Calculated properties

HSE06 predicts that Al2 Ba1 Ga2 Sr1 [P4mm] has a volume of 26.7 Å³/atom.